Formula & Symmetry & Case & Theory & Remark & ¹⁷⁷Hf HFC principal value A$_{ii}$ (lowest in magnitude) [MHz] & Intermediate-magnitude principal value of the ¹⁷⁷Hf hyperfine tensor [MHz] & Largest-magnitude principal value of the ¹⁷⁷Hf hyperfine tensor [MHz] \\
\hline
monoclinic HfO$_2$ & - & Ba at the Hf position complexed with W at the Hf position, charge -2, spin 1, about C1 symmetry, nucleus: Hf with 7 O at 2.05 to 2.25 Å, 3.46 Å from the atom with the most spin & HSE & hardly checked against measurements for such a metal; the isotropic part lacks core polarization & 4.81 & 5.21 & 5.66 \\
HfO$_4$Zr & No. 7 & Al at the Zr position complexed with Ta at the Hf position, polar orthorhombic phase, Hf and Zr in alternate (001) planes, charge -1, spin 1/2, about C1 symmetry, nucleus: Hf with 7 O at 2.09 to 2.32 Å, 3.42 Å from the atom with the most spin & HSE & hardly checked against measurements for such a metal; the isotropic part lacks core polarization & 9.68 & 11.0 & 11.4 \\
hafnon (HfO$_4$Si) & - & Al at the Si position complexed with Ti at the Hf position, charge +2, spin 3/2, about C1 symmetry, nucleus: Hf with 8 O at 2.05 to 2.31 Å, 4.05 Å from the atom with the most spin & HSE & hardly checked against measurements for such a metal; the isotropic part lacks core polarization & -5.65 & -6.07 & -6.47 \\